Calculated properties

According to r2SCAN+rVV10, ThSe in Fm-3m has a mean interband ε2 from 800 to 2500 nm of 29.

According to r2SCAN+U, Na2Fe(SO4)F3 in P21/m, #11 has an elastic constant (C11) of 73.0 GPa, an elastic constant (C12) of 26.3 GPa, an elastic constant (C13) of 5.8 GPa, an elastic constant (C22) of 118 GPa, an elastic constant (C23) of 19.6 GPa and an elastic constant (C33) of 59.0 GPa.

According to r2SCAN, ZnGa5Al4 in C2/m has a plasma frequency of 8.28 eV, a rms Fermi velocity of 11.4 ×10⁵ m/s, a resistivity times mean free path of 8.59 ×10⁻¹⁶ Ω m², a lowest plasma frequency of 7.33 eV, a highest plasma frequency of 8.77 eV and a resistivity times mean free path along best axis of 7.74 ×10⁻¹⁶ Ω m².

According to r2SCAN, Fe3Rh intermetallic in P4/mmm, #123 has a wavelength (dip in reflectance) of 480 nm and a reflectance (dip in reflectance) of 52 %.

At the r2SCAN level, ScZrMn17 in P1 shows a mean Bader basin volume (Sc) of 12.7 Å³, a mean Bader basin volume (Zr) of 16.8 Å³ and a mean Bader basin volume (Mn) of 15.6 Å³.

According to r2SCAN, the neodymium boride NdB4 in P4/mbm, #127 has a wavelength (dip in reflectance) of 530 nm and a reflectance (dip in reflectance) of 30 %.

According to r2SCAN, the lutetium osmium oxide Lu5Os2O12 in C2/m, #12 has a volume of 12 Å³ per atom.

According to r2SCAN, MoCr2Ga intermetallic in Ama2, #40 has an elastic constant (C44) of 113 GPa, an elastic constant (C55) of 97.6 GPa and an elastic constant (C66) of 88.9 GPa.

At the r2SCAN level, MnPd5In4 intermetallic in P4/mmm, #123 shows a reflectance (450 nm) of 42 %, a reflectance (550 nm) of 46 %, a reflectance (633 nm) of 61 % and a reflectance (650 nm) of 64 %.

According to r2SCAN, KAu(SeO4)2 in C2/m, #12 has a calculated least direct gap with spin-orbit coupling of 1.92 eV.

At the r2SCAN level, the cerium lutetium selenide CeLuSe2 in R-3m, #166 shows a nearest neighbours (Lu–Se) of 2.81 Å and a nearest neighbours (Ce–Se) of 3.02 Å.

According to r2SCAN, IrCu intermetallic in P4/nmm, #129 has a states at Fermi level with spin-orbit coupling of 0.72 per eV per atom and a cohesive energy with spin-orbit coupling of 5.09 eV/atom.

At the r2SCAN level, Pd5Ga3 intermetallic in Cmmm, #65 shows an interband ε2 (3 eV) of 10 and an interband ε2 (5 eV) of 7.2.

At the r2SCAN+rVV10 level, the tantalum sulfide Ta5S8 in P312, #149 shows a mean Bader basin volume (Ta) of 13.3 Å³ and a mean Bader basin volume (S) of 21.2 Å³.

According to r2SCAN+rVV10, β-MgCl2 has a mean Bader basin volume (Mg) of 5.4 Å³ and a mean Bader basin volume (Cl) of 30.4 Å³.

According to r2SCAN, LaYAl2 intermetallic in Imm2, #44 has a nearest neighbours (Al–Al) of 2.65 Å, a nearest neighbours (Y–Al) of 3.19 Å and a nearest neighbours (La–Al) of 3.22 Å.

According to r2SCAN, HfZr2Ni4Bi4 intermetallic in I-42m, #121 has a quadrupole coupling size (Zr) of 3.50 MHz, a highest NQR line (Zr) of 1.05 MHz, a field gradient Vzz (Ni) of -3.12 ×10²¹ V/m², a field gradient's asymmetry (Ni) of 0.17, a quadrupole coupling size (Ni) of 12.2 MHz and a highest NQR line (Ni) of 6.15 MHz.

At the r2SCAN level, the copper gallium germanide Cu6GaGe in Pmm2, #25 shows a nearest neighbours (Cu–Cu) of 2.56 Å, a nearest neighbours (Cu–Ga) of 2.56 Å and a nearest neighbours (Cu–Ge) of 2.57 Å.

According to HSE06, the calcium protactinium niobium oxide CaPaNb2O8 in I-4, #82 has a calculated band gap of 2.0 eV.

According to HSE06, C3H4N6O in P21/c has a calculated band gap of 4.2 eV.

At the r2SCAN level, Sr2Sn intermetallic in Pnma, #62 shows a formation energy of -0.8 eV per atom.

According to r2SCAN, Zr4CuGa in P4/mcc has a magnetic moment of 0.1 μB per atom.

At the r2SCAN level, V4MoSb4 in I4/m shows a resistivity times mean free path along worst axis of 41.8 ×10⁻¹⁶ Ω m².

At the r2SCAN+rVV10 level, K4SbBr in C2/c, #15 shows a mean Bader basin volume (K) of 27.3 Å³, a mean Bader basin volume (Sb) of 88.9 Å³ and a mean Bader basin volume (Br) of 52.7 Å³.